Calculated properties

[DFT-PBEsol] lanthanum and molybdenum co-doped tetragonal-phase HfO2 (P42/nmc), at 12.5% and 6.25% of cation sites, respectively, stress-free, one quasi-random Hf26La4Mo2O64 cell (remark: the same calculation in r2SCAN+rVV10 missed its lab check; the tetragonal cell is distorted, and is tetragonal only on average): energy relative to the polar Pca21 phase = -18.8 meV per formula unit
[DFT (LDA)] antipolar orthorhombic (Pbca) Hf0.5Zr0.5O2 doped with 3.12 cat.% Be, charge-compensated by oxygen vacancies on 1.56% of the O sites, stress-free, one quasi-random Zr16Hf15BeO63 cell (remark: not checked against measurements): energy relative to the polar Pca21 phase = -7.3 meV per formula unit
[DFT-r2SCAN] antipolar Pbca ZrO2 co-doped with 12.5% Gd and 6.25% Ti on the cation sublattice and charge-compensated by 3.12% vacancies on the O sublattice, stress-free, one quasi-random Zr26Gd4Ti2O62 cell (remark: not checked against measurements; the polar phase is strongly distorted): energy relative to the polar Pca21 phase = 1.6 meV per formula unit
[DFT-PBEsol] P21/c Hf0.5Zr0.5O2 co-doped with 6.25% Nb on the cation sublattice and 3.12% N on the anion sublattice, stress-free, one quasi-random Hf15Zr15Nb2O62N2 cell (remark: not checked against measurements): energy relative to the polar Pca21 phase = -63.4 meV per formula unit
[r²SCAN+rVV10] P21/c Hf0.5Zr0.5O2 co-doped with 6.25% Ta on the cation sublattice and 3.12% N on the anion sublattice, stress-free, one quasi-random Hf15Zr15Ta2O62N2 cell (remark: not checked against measurements): energy relative to the polar Pca21 phase = -45.2 meV per formula unit
[r²SCAN+rVV10] monoclinic Hf0.5Zr0.5O2 (P21/c) alloyed with Te at 3.12% of the metal sites, stress-free, one quasi-random Zr16Hf15TeO64 cell (remark: not checked against measurements): energy relative to the polar Pca21 phase = -39.4 meV per formula unit
[DFT-PBEsol] antipolar orthorhombic (Pbca) HfO2 with Sn on 18.8% of the cation sites, stress-free, one quasi-random Hf26Sn6O64 cell (remark: not checked against measurements): energy relative to the polar Pca21 phase = -11.7 meV per formula unit
[HSE06 on r²SCAN+rVV10 geometries] Pb-doped tetragonal (P42/nmc) Hf0.5Zr0.5O2 with Pb on 9.38% of cation sites and compensating vacancies on 4.69% of O sites, stress-free, one quasi-random Zr15Hf14Pb3O61 cell (remark: the same calculation in r2SCAN+rVV10 missed its lab check; the tetragonal cell is distorted, and is tetragonal only on average): energy relative to the polar Pca21 phase = -20.7 meV per formula unit
[DFT (LDA)] tetragonal (P42/nmc) Hf0.5Zr0.5O2 with Sc on 6.25% of the cation sites and Ta on 6.25% of the cation sites, stress-free, one quasi-random Hf14Zr14Sc2Ta2O64 cell (remark: the same calculation in r2SCAN+rVV10 missed its lab check): energy relative to the polar Pca21 phase = 44.3 meV per formula unit
[DFT-PBEsol] monoclinic (P21/c) Hf0.5Zr0.5O2 with Sn on 18.8% of the cation sites, stress-free, one quasi-random Hf13Zr13Sn6O64 cell (remark: not checked against measurements): energy relative to the polar Pca21 phase = -40.1 meV per formula unit
[DFT (LDA)] antipolar orthorhombic Pbca HfO2 with cation fractions of 3.12% yttrium and 3.12% niobium, stress-free, one quasi-random Hf30YNbO64 cell (remark: not checked against measurements): energy relative to the polar Pca21 phase = -18.7 meV per formula unit
[DFT-r2SCAN] monoclinic (P21/c) ZrO2 with Cr on 6.25% of the cation sites and compensating vacancies on 1.56% of the O sites, stress-free, one quasi-random Zr30Cr2O63 cell (remark: not checked against measurements): energy relative to the polar Pca21 phase = -48.5 meV per formula unit